Simulation summary

rhombohedral ScZnAgTe3 (R3m) was studied in MPB, on r2SCAN with the gap of HSE06, where its minimum center-to-center spacing of two waveguides at a wavelength of 1550 nm equals 1212 nm.